the reaction H2O* → OH* + H* on Ru(0001) precovered with 1.3 dmbd per nm² (1.59 nm² cell, dmbd: 2,3-dimethylbutadiene) was studied in RPBE//rev-vdW-DF2 (remark: not checked against measurements), where its reaction energy with each species adsorbed separately equals -0.29 eV. the reaction CH3NC(CH3)N* → CH3NC(CH2)N* + H* on Al-terminated NiAl(100) was studied in optB88-vdW//rev-vdW-DF2 (remark: not checked against measurements), where its reaction energy with each species adsorbed separately equals -0.59 eV. the reaction CuCl* + H* → Cu* + HCl* on Al-terminated θ-CuAl2(001) precovered with 19.2 H per nm² (1.46 nm² cell) was studied in rev-vdW-DF2 (remark: this method puts whole depositions too far uphill), where its reaction energy with each species adsorbed separately equals 1.31 eV. The reaction In(CH3)3(g) → In(CH3)2* + CH3* (dissociative adsorption) at neighbouring atoms of two dimers in one row (bare Si and bare Si) on Si(001)-(2×1):H surface, apart from the reacting sites (2.36 nm² cell) was studied in ωB97M-V//r²SCAN+rVV10 (remark: not checked against measurements), where its reaction energy relative to the separated reactants equals -3.60 eV. Within HSE06-D3(BJ)//r²SCAN+rVV10, the reaction AlCl3(g) + H* → AlCl2* + HCl(g) (exchange with a surface group; the molecule's Cl atom bonds to the surface group's H atom, and the rest of the molecule stays on the surface) at a surface N atom on AlN(000$\bar{1}$) covered with H (H on three top atoms in four, 1.00 nm² cell) (remark: not checked against measurements) is found to have an overall reaction energy ΔE (isolated reactants → isolated products) of -0.81 eV. Within RPBE//rev-vdW-DF2, SiH$_{3}$I* dissociation to SiH$_{3}$* and I* on NiSi(010) with mixed Ni/Si termination (indexed with b < a < c) (remark: not checked against measurements; a pose with a barely broken bond is lower) is found to have a reaction energy with each species adsorbed separately of -0.62 eV. Within HSE06-D3(BJ)//r²SCAN+rVV10 with a CCSD(T) cluster correction, the etch step (*C)3Si• + Cl2(g) → (*C)3SiCl + Cl(g) (the dangling bond taking Cl from Cl2) on 4H-SiC(0001) surface with each topmost Si atom terminated by one H atom (0.98 nm² cell) (remark: not checked against measurements; its electronic state is in doubt; on the hexagonally stacked one of this polytype's two terraces; without the halogen atom's spin-orbit coupling) is found to have an energy of reaction from infinitely separated reactants to surface-bound products prior to desorption of -2.64 eV. The reaction Hf-O + H2O → Hf-OH + H-O of one molecule with one Hf-O bond in amorphous phase of La$_{2}$Hf$_{2}$O$_{7}$ (at one 2.27 Å bond picked as typical, with the attacked Hf bonded to 6 O, and the leaving O to 2 Hf and 2 La at angles of 90°, 97° and 171° to the bond) was studied in r²SCAN on r²SCAN+rVV10 geometries (remark: the same calculation in r2SCAN+rVV10 missed its lab check on reaction energies; a learned potential made the glass; other bonds change too; the search is unsure in glasses with a metal; the molecule falls apart with no barrier; the energy may include a settling of the glass), where its E(product) − E(empty glass) − E(free molecule) equals -0.29 eV. Al(C$_{2}$H$_{5}$)$_{3}$Cl(a) → Al(C$_{2}$H$_{5}$)$_{2}$Cl(a) + C$_{2}$H$_{5}$(a), RuAl(110), Al/Ru termination was studied in optB88-vdW//rev-vdW-DF2 (remark: this method puts whole depositions too far uphill; a bond is so stretched that an adsorbate may be little more than its pieces), where its reaction energy with each species adsorbed separately equals -1.17 eV. the reaction CH3F* → CH3* + F* on Hf/N-terminated HfN(100) was studied in r²SCAN+rVV10//rev-vdW-DF2 (remark: not checked against measurements), where its reaction energy with each species adsorbed separately equals -3.53 eV. Within r²SCAN+rVV10//rev-vdW-DF2, the dissociation of adsorbed CH$_{3}$CH$_{2}$OH into adsorbed CH$_{3}$CH$_{2}$O and H on CO-precovered Mo(110) (10.7 CO per nm²) (1.12 nm² cell) (remark: not checked against measurements) is found to have a reaction energy with each species adsorbed separately of -1.19 eV. the elementary step SiClCH3* → CH3* + SiCl* over Si/Ti-terminated C54-TiSi2(131) with lattice axes ordered a < b < c was studied in r²SCAN+rVV10//rev-vdW-DF2 (remark: not checked against measurements), where its reaction energy with each species adsorbed separately equals -0.02 eV. The reaction CH3* + H* → CH4(g) (recombinative desorption) at two top atoms that face each other across a trough (In-CH3 and Sb-H) on otherwise unpassivated InSb(110) surface (1.80 nm² cell) was studied in ωB97M-V//r²SCAN+rVV10 (remark: not checked against measurements), where its reaction energy to the separated products equals -0.99 eV, its ΔE(ads. products), pre-desorption reaction energy equals -1.22 eV and its desorption energy of the volatile product equals 0.23 eV. the reaction hfac* + CH3OH* → Hhfac* + CH3O* on Rh(100) (Hhfac: hexafluoroacetylacetone (enol), hfac: hexafluoroacetylacetonate) was studied in optB88-vdW//rev-vdW-DF2 (remark: not checked against measurements), where its reaction energy with each species adsorbed separately equals -0.35 eV. The reaction Si-CH3 + HBr → Si-Br + CH4 of one molecule with one Si-CH3 bond in Si$_{22}$C$_{22}$O$_{33}$H$_{66}$ model of organosilicate glass (SiCOH) with a methyl-to-silicon ratio of 1 (at one 1.84 Å bond picked for a low transition state, with the attacked Si bonded to 3 O and 1 C, and the leaving C to 3 H and 1 Si at angles of 111°, 111° and 112° to the bond) was studied in rev-vdW-DF2 on r²SCAN+rVV10 geometries (remark: the same calculation in r2SCAN+rVV10 missed its lab check on reaction energies; the glass is a bond-switching model), where its energy change on reaction (starting from the free gas and the empty glass, by-product lost to the gas phase, negative if energetically favoured) equals -0.91 eV. Within optB88-vdW//rev-vdW-DF2, the decomposition of chemisorbed or physisorbed SiI$_{3}$ to surface-bound SiI$_{2}$ and I on Si/Ti-terminated Ti$_{5}$Si$_{3}$(0001) (remark: not checked against measurements; the program warned about an electronic state) is found to have a reaction energy with each species adsorbed separately of -1.46 eV.